DFT results

TiWNiAl (F-43m)
functional: DFT-PBEsol
elastic constant C44: 63.62 GPa
Drude plasma energy (mean over directions): 4.001 eV
resistivity times mean free path, ρλ (mean over directions): 8.167 10⁻¹⁶ Ω m²
Poisson's ratio (Hill average): 0.374
longitudinal speed of sound in a polycrystal: 5.104 km/s
transverse speed of sound in a polycrystal: 2.292 km/s

Nb2VAu2 (I4/mmm)
functional: MACE-MPA-0 (machine-learned potential)
elastic constant C44: 50.93 GPa
Poisson's ratio (Hill average): 0.371
longitudinal speed of sound in a polycrystal: 4.303 km/s
transverse speed of sound in a polycrystal: 1.948 km/s
elastic Debye temperature: 253.6 K

ZrZnAg (P4/nmm)
functional: MACE-MPA-0 (machine-learned potential)
elastic constant C44: 51.25 GPa
Poisson's ratio (Hill average): 0.342
longitudinal speed of sound in a polycrystal: 3.999 km/s
transverse speed of sound in a polycrystal: 1.958 km/s
elastic Debye temperature: 247.0 K

LaScCuSi2 (I-4m2)
functional: PET-MAD-S 1.6 (machine-learned potential)
elastic constant C44: 41.30 GPa
Poisson's ratio (Hill average): 0.264
longitudinal speed of sound in a polycrystal: 5.207 km/s
transverse speed of sound in a polycrystal: 2.950 km/s
elastic Debye temperature: 360.3 K